## Co4Ga3Ge in P4/mmm
GGA-PBEsol results
elastic constant C13: 166.0 GPa
elastic constant C33: 245.2 GPa
elastic constant C44: 80.51 GPa
largest spin moment on one atom: 0.564 μB
Poisson's ratio (Hill average): 0.354
longitudinal speed of sound in a polycrystal: 5.464 km/s

## ZrNbMn4 in P-3m1
GGA-PBEsol results
elastic constant C13: 166.8 GPa
elastic constant C33: 338.6 GPa
elastic constant C44: 56.14 GPa
largest spin moment on one atom: 0.429 μB
Poisson's ratio (Hill average): 0.381
longitudinal speed of sound in a polycrystal: 5.963 km/s

## BaAuO2 in R-3m, rhombohedral
GGA-PBEsol results
elastic constant C13: 42.55 GPa
elastic constant C33: 95.33 GPa
elastic constant C44: 7.66 GPa
Poisson's ratio (Hill average): 0.390
longitudinal speed of sound in a polycrystal: 3.113 km/s
transverse speed of sound in a polycrystal: 1.324 km/s

## TaPd2Cu in I4/mmm, tetragonal
GGA-PBEsol results
elastic constant C13: 176.8 GPa
elastic constant C33: 342.1 GPa
elastic constant C44: 107.2 GPa
Poisson's ratio (Hill average): 0.340

## Mg5S4Se in I4/mmm
LDA results
elastic constant C13: 41.15 GPa
elastic constant C33: 157.1 GPa
elastic constant C44: 54.08 GPa
Poisson's ratio (Hill average): 0.217
longitudinal speed of sound in a polycrystal: 7.004 km/s
transverse speed of sound in a polycrystal: 4.210 km/s

## YAgS2 in P3m1, trigonal
GGA-PBEsol results
elastic constant C13: 52.09 GPa
elastic constant C33: 106.9 GPa
elastic constant C44: 9.49 GPa
Poisson's ratio (Hill average): 0.378
longitudinal speed of sound in a polycrystal: 4.499 km/s
transverse speed of sound in a polycrystal: 1.991 km/s

## Ge6SSeTe4 in P3m1, trigonal
LDA results
elastic constant C13: 28.53 GPa
elastic constant C33: 56.76 GPa
elastic constant C44: 33.75 GPa
Poisson's ratio (Hill average): 0.248

## SrAu3 in R-3m, rhombohedral
GGA-PBEsol results
elastic constant C13: 29.25 GPa
elastic constant C33: 67.33 GPa
elastic constant C44: 17.60 GPa
Poisson's ratio (Hill average): 0.343
longitudinal speed of sound in a polycrystal: 2.736 km/s
transverse speed of sound in a polycrystal: 1.338 km/s

## Ca4BiTe2Br in I4/mmm, tetragonal
GGA-PBEsol results
elastic constant C13: 13.21 GPa
elastic constant C33: 67.81 GPa
elastic constant C44: 16.09 GPa
Poisson's ratio (Hill average): 0.242
longitudinal speed of sound in a polycrystal: 3.721 km/s
transverse speed of sound in a polycrystal: 2.170 km/s

## KLaSSe in R3m
GGA-PBEsol results
elastic constant C13: 21.81 GPa
elastic constant C33: 51.79 GPa
elastic constant C44: 21.00 GPa
Poisson's ratio (Hill average): 0.253
longitudinal speed of sound in a polycrystal: 4.057 km/s
transverse speed of sound in a polycrystal: 2.334 km/s

## FeCo3Ni12 in P4/mmm, tetragonal
GGA-PBEsol results
elastic constant C13: 185.5 GPa
elastic constant C33: 320.9 GPa
elastic constant C44: 155.8 GPa
largest spin moment on one atom: 2.822 μB
Poisson's ratio (Hill average): 0.291

## AgIn4AlTe8 in P-42m
LDA results
elastic constant C13: 29.37 GPa
elastic constant C33: 48.13 GPa
elastic constant C44: 21.54 GPa
Poisson's ratio (Hill average): 0.305

## InGeS3 in P-31m, trigonal
PBEsol+D3(BJ) results
elastic constant C13: 15.24 GPa
elastic constant C33: 46.74 GPa
elastic constant C44: 10.92 GPa
Poisson's ratio (Hill average): 0.271

## Ca4GeS5 in I4, tetragonal
GGA-PBEsol results
elastic constant C13: 19.40 GPa
elastic constant C33: 132.5 GPa
elastic constant C44: 28.16 GPa
Poisson's ratio (Hill average): 0.233
longitudinal speed of sound in a polycrystal: 6.115 km/s
transverse speed of sound in a polycrystal: 3.607 km/s

## GaAl2AsSb2 in I-4m2, tetragonal
GGA-PBEsol results
elastic constant C13: 43.29 GPa
elastic constant C33: 85.82 GPa
elastic constant C44: 41.25 GPa
Poisson's ratio (Hill average): 0.264
Vickers hardness (empirical estimate): 4.928 GPa
longitudinal speed of sound in a polycrystal: 4.719 km/s

## CaMnIrGe2 in I-4m2
r²SCAN results
elastic constant C13: 71.46 GPa
elastic constant C33: 172.7 GPa
elastic constant C44: 64.33 GPa
largest spin moment on one atom: 3.333 μB
Poisson's ratio (Hill average): 0.251

## Ti2Cu3Si in P63/mmc
r²SCAN results
elastic constant C13: 90.94 GPa
elastic constant C33: 294.3 GPa
elastic constant C44: 90.71 GPa
largest spin moment on one atom: 1.095 μB
Poisson's ratio (Hill average): 0.254
longitudinal speed of sound in a polycrystal: 6.600 km/s

## BaSr3S4 in P4/mmm, tetragonal
GGA-PBEsol results
elastic constant C13: 18.30 GPa
elastic constant C33: 116.7 GPa
elastic constant C44: 23.33 GPa
Poisson's ratio (Hill average): 0.244
longitudinal speed of sound in a polycrystal: 4.872 km/s
transverse speed of sound in a polycrystal: 2.835 km/s

## CsPbInCl6 in P312
GGA-PBEsol results
elastic constant C13: 9.45 GPa
elastic constant C33: 11.84 GPa
elastic constant C44: 5.54 GPa
Poisson's ratio (Hill average): 0.365

## Mn6Ge2P in P-62m, hexagonal
GGA-PBEsol results
remark: doubtful: it relaxed to a cell whose proportions differ from the given one's by over 8%
elastic constant C13: 164.5 GPa
elastic constant C33: 212.5 GPa
elastic constant C44: 119.8 GPa
largest spin moment on one atom: 2.628 μB
Poisson's ratio (Hill average): 0.313
longitudinal speed of sound in a polycrystal: 6.231 km/s

## Cs4ZnAs2 in R-3m, rhombohedral
GGA-PBEsol results
elastic constant C13: 6.05 GPa
elastic constant C33: 31.28 GPa
elastic constant C44: 3.90 GPa
Poisson's ratio (Hill average): 0.302
longitudinal speed of sound in a polycrystal: 2.293 km/s
transverse speed of sound in a polycrystal: 1.220 km/s

## Ir3Co4 in I4/mmm
GGA-PBEsol results
elastic constant C13: 201.6 GPa
elastic constant C33: 372.9 GPa
elastic constant C44: 211.9 GPa
largest spin moment on one atom: 1.510 μB
Poisson's ratio (Hill average): 0.251
longitudinal speed of sound in a polycrystal: 5.576 km/s

## Cs2KI3 in P-3m1, trigonal
GGA-PBEsol results
elastic constant C13: 9.03 GPa
elastic constant C33: 14.57 GPa
elastic constant C44: 8.68 GPa
Poisson's ratio (Hill average): 0.301
longitudinal speed of sound in a polycrystal: 2.146 km/s
transverse speed of sound in a polycrystal: 1.145 km/s

## YZnPS in R-3m, rhombohedral
rev-vdW-DF2 results
elastic constant C13: 29.01 GPa
elastic constant C33: 43.73 GPa
elastic constant C44: 18.16 GPa
Poisson's ratio (Hill average): 0.274